DFT results

hybrid DFT (HSE06) gives the (C_N + V_Al) complex in AlN (charge -1, spin 1/2, about Cs symmetry, nucleus: C with 3 Al at 1.93 to 1.94 Å, part of the defect, 3.4 Å from the atom with the most spin) (remark: this charge is never the stable one) an isotropic ¹³C hyperfine coupling a of 1.34 MHz, an axial ¹³C hyperfine coupling b (A∥ = a + 2b) of -4.73 MHz, a net spin on the atom (in its Voronoi cell) of -0.028 electrons and a net p spin on the atom (in its PAW sphere) of -0.008 electrons.
PBEsol ΔSCF on r²SCAN+rVV10 geometries gives a surface Hf atom (bonded to 6 O, and to Cl of the adsorbate; 0.9 Å below the adsorbate-free surface's top heavy atom; one of 2 alike) beside intact adsorbed SiCl4 on clean monoclinic HfO2(-111) surface (coverage 0.76 per nm²) (remark: its lab check passed, but had no case like this; its calibration, in a metal, may not carry over; at best metastable, as a reacted form is lower; less sure for a transition metal in a compound) a core-level Hf 4f7/2 binding energy (from the vacuum level of the adsorbate-free surface, calibrated to one measured line) of 21.36 eV.
hybrid DFT (HSE06) gives the N_O defect in amorphous InGaZnO4 with a low mass density of 5.53 g cm⁻³ (remark: a learned potential made the glass; not checked against measurements, and a related check on crystals missed; a single hole may be bound too weakly) a standard deviation over sites of the transition level (+1/0) of 0.56 eV, a standard deviation over sites of the transition level (0/-1) of 0.27 eV, a standard deviation over sites of the transition level above valence band (+1/0) of 0.59 eV and a standard deviation over sites of the transition level above valence band (0/-1) of 0.29 eV.
PBE0-D3(BJ) predicts that the gas-phase reaction CH3CH(CH3)NH2 → CH3CHCH2 + NH3 (remark: the same calculation in ωB97M-V missed its lab check on main-group barriers) has an activation enthalpy at 298 K (one step) of 278.2 kJ/mol and an activation entropy at 298 K and 1 bar (one step) of 7 J/(mol K).
RPBE ΔSCF on r²SCAN+rVV10 geometries predicts that a Cl atom (in Cl2Si; bonded to Si; one of 2 alike) of reacted Si2Cl6 (split into Cl3Si2 (on Ru) and 3 × Cl (on Al and Ru)) on pristine RuAl (110) facet (coverage 1.00 per nm²) (remark: its lab check passed, but had no case like this; other products may be lower) has a core-level Cl 2p3/2 binding energy (from the Fermi level, calibrated to one measured line) of 198.75 eV.
DFT (r2SCAN) predicts that an O atom (neighbours Ga at 1.83 Å (which has 3 O), Zn at 1.91 Å (4 O), Zn at 1.95 Å (4 O); 2.39 Å from the defect) at an O vacancy (charge +1; the missing O was bonded to 1 Ga and 3 Zn; nearest metals Ga at 1.7 Å, Zn at 1.8 Å, Zn at 2.8 Å, Zn at 2.8 Å and Zn at 3.1 Å) in amorphous Ga-Zn oxide (Ga:Zn = 1:5) (remark: not checked against measurements; a learned potential made the glass; this form is never the stable one in HSE06) has an isotropic ¹⁷O hyperfine coupling of -53.9 MHz, a principal ¹⁷O hyperfine value (smallest in size) of -43.4 MHz, a principal ¹⁷O hyperfine value (middle in size) of -43.5 MHz and a principal ¹⁷O hyperfine value (largest in size) of -74.9 MHz.
DFT (r2SCAN) predicts that an O vacancy near the interface of a-Al2O3 on In2O3(001) in the bixbyite (Ia-3) structure (1.2 Å into the amorphous Al2O3 from interface 1, total charge +1, reaction: H in the O vacancy → the vacancy + H on a nearby anion) (remark: one path at one site in one model; may include a change elsewhere in the stack; not checked against measurements) has a forward barrier of 1.60 eV, a reverse barrier of 0.48 eV and a reaction energy (final less initial state) of 1.12 eV.
rev-vdW-DF2 predicts that the decomposition of adsorbed Al(N(CH3)2)Cl to adsorbed AlCl and N(CH3)2 on the aluminum-terminated (110) surface of γ-TiAl has a Al-N distance in the transition state (breaking bond) of 3.37 Å, a magnitude of the transition state's imaginary frequency (rigid slab) of 70 cm-1, a net Bader charge on the adsorbate in the transition state of -1.11 e and a zero-point correction to the forward barrier of -0.04 eV.
DFT (r2SCAN) predicts that an O vacancy holding one H in amorphous Ga-Zn oxide (Ga:Zn = 5:1) (charge +1, with H bonded to Ga at 1.56 Å, and 2.36 Å from the nearest O) (remark: a learned potential made the glass; this method's wavenumbers just missed their lab check) has a highest harmonic wavenumber of H of 1879 cm-1 and a Bader charge of H of -0.41 e.
DFT (r2SCAN) gives the (As_Si + Hf_Si) complex in quartz (SiO2) (P3_221, #154) (charge +1) (remark: such values missed their lab check) an initial-state O 1s binding-energy shift from the perfect crystal (one atom 4.2 Å from the defect's centre) of 1.02 eV and an initial-state Si 2p binding-energy shift from the perfect crystal (one atom 4.7 Å from the defect's centre) of 0.42 eV.
DFT (r2SCAN) gives an In atom (with a share of the trapped electrons; neighbours O at 2.20, 2.21, 2.30, 2.31 and 2.33 Å; nearest metal In at 2.85 Å; 4.74 Å from the defect) at interstitial H (charge -1; as a hydroxyl; nearest metals Zn at 2.6 Å, Ga at 2.6 Å, In at 2.8 Å, Ga at 2.9 Å and Zn at 3.3 Å) in amorphous indium gallium zinc oxide with an atomic ratio of In:Ga:Zn = 3:2:1 (remark: not checked against measurements; a learned potential made the glass; metals trap two of the electrons, and in HSE06 such forms are almost never as stable as charge +1; includes a lasting rearrangement of the glass; without the cell's charged background, about 0.2 eV higher per unit of positive charge; with the core hole its sign may differ) an initial-state In 1s binding-energy shift (relative to its element's mean in the defect-free film) of 0.07 eV and an initial-state In 1s binding-energy shift (relative to the same atom without the defect) of 0.39 eV.
B2GP-PLYP-D3(BJ)//ωB97X-D3(BJ) gives the gas-phase dissociative ionization e⁻ + SeHCl → SeH + Cl⁺ + 2 e⁻ (remark: not checked against measurements) a thermochemical threshold energy at 0 K of 15.30 eV.
HSE06 on r²SCAN+rVV10 geometries gives Si in place of Hf at the 180° domain wall on (100) in polar orthorhombic (Pca21) Hf0.5Zr0.5O2 (with the tetragonal pattern kept and the polar layers in register, cations ordered in planes that alternate along c, charge 0, defect at (0, 0, 0) of the non-polar parent's cell, one defect per 51 Å² of wall, wall moving with oxygen staying in its cation tetrahedron) (remark: not checked against measurements; the defect partly reverses its neighbours; the wall slides freely from some places; the fixed cell favours places midway through a step; depends on the cell's width) a highest overall climb for the wall to pass the defect (easier direction) of 0.556 eV and a highest overall climb for the wall to pass the defect (harder direction) of 0.564 eV.
transition-state theory on r²SCAN+rVV10 gives bis(ethylcyclopentadienyl)ruthenium adsorbed on a full inhibitor layer of bis(dimethylamino)dimethylsilane (bound by SiMe2(NMe2)2 + H* → SiC4H12N* + C2H7N; 2.3 per nm²), less one molecule per cell, on hydroxylated (-111) surface of monoclinic ZrO2, with 4.5 bridging OH groups per nm² (1.33 nm² cell) (remark: not checked against measurements; with estimated vibrations) a Arrhenius activation energy of molecular desorption (250 °C) of 1.07 eV, a log10 of the prefactor of molecular desorption in s⁻¹ (250 °C) of 18.2, a log10 of the rate constant of molecular desorption in s⁻¹ (150 °C) of 5.5, a log10 of the rate constant of molecular desorption in s⁻¹ (250 °C) of 8.0 and a log10 of the rate constant of molecular desorption in s⁻¹ (350 °C) of 9.6.
hybrid DFT (HSE06) predicts that Pt on Si's site in β-Si3N4 (P63/m) (charge +1, spin 1/2, about Cs symmetry, nucleus: N with 2 Si at 1.76 Å and 1 Pt at 2.00 Å, 2.0 Å from the atom with the most spin) has a principal ¹⁴N hyperfine value (smallest in size) of -2.43 MHz, a principal ¹⁴N hyperfine value (middle in size) of -3.59 MHz, a principal ¹⁴N hyperfine value (largest in size) of 14.0 MHz and a core-polarization part of the isotropic ¹⁴N hyperfine coupling of -5.08 MHz.
PBE0-D3(BJ)//ωB97X-D3(BJ) gives bond breaking in a free SiBr molecule to give neutral Si and Br atoms (remark: not checked against measurements) a bond dissociation energy at 0 K of 3.80 eV.